Computed values

- magnesium orthogermanate in P-3m1, neutral Vac_Mg center (site 2 of 2), cell size N_atoms = 28: PBE net spin moment of the cell 2 μB, largest spin moment on one atom 0.274 μB
- Al3P2As in I-4m2, Ti_Al center (next to 4 P), 1/15 substitution: RPBE net spin moment of the cell 1 μB, largest spin moment on one atom 0.735 μB
- ordered Sn0.5GeSi1.5N4 in Pm, neutral Vac_Si center (site 3 of 3), cell size N_atoms = 28: PBE+D3(BJ) net spin moment of the cell 4 μB, largest spin moment on one atom 0.981 μB
- Al4As3Sb in P3m1, neutral Al vacancy (site 1 of 4), 32-atom cell: PBEsol (remark: doubtful: the moment doesn't fit the electron count, so bands are partly filled on this k-mesh) net spin moment of the cell 0.783 μB, largest spin moment on one atom 0.152 μB
- WMoSeTe3 in P3m1, neutral Li interstitial, 24-atom cell: LDA (remark: doubtful) net spin moment of the cell 0.217 μB, largest spin moment on one atom 0.059 μB
- ordered Mg0.875Zn0.125O in Cmmm, neutral Vac_Mg center (site 3 of 4), cell size N_atoms = 64: RPBE net spin moment of the cell 1.957 μB, largest spin moment on one atom 0.190 μB
- ordered In0.5Al0.5P0.5As0.5 in Pmm2, neutral Vac_Al center, cell size N_atoms = 32: PW91 (remark: doubtful: the moment doesn't fit the electron count, so bands are partly filled on this k-mesh) net spin moment of the cell 1.736 μB, largest spin moment on one atom 0.251 μB
- HZn2AsO5 in P-1, Si substituting for As, 1 in 4: PBEsol (remark: doubtful: the moment doesn't fit the electron count, so bands are partly filled on this k-mesh) net spin moment of the cell 0.703 μB, largest spin moment on one atom 0.099 μB
- In2Ga2P3Sb in Cmm2, neutral Ga-on-Sb antisite, 32-atom cell: optB88-vdW net spin moment of the cell 0.072 μB, largest spin moment on one atom 0.018 μB
- Ba2S3 in I41md, Y substituting for Ba (5-fold site), 25% Y: PBE (remark: doubtful) net spin moment of the cell 0.500 μB, largest spin moment on one atom 0.149 μB
- ordered Zr0.5Ti0.5S2 in P2_1/m, neutral Vac_S center (next to 1 Ti and 2 Zr), cell size N_atoms = 24: SCAN (remark: doubtful: the moment doesn't fit the electron count, so bands are partly filled on this k-mesh) net spin moment of the cell 0.963 μB, largest spin moment on one atom 0.419 μB
- θ-aluminum(III) oxide in C2/m, neutral Vac_Al center (6-fold site), cell size N_atoms = 30: PBE net spin moment of the cell 3 μB, largest spin moment on one atom 0.424 μB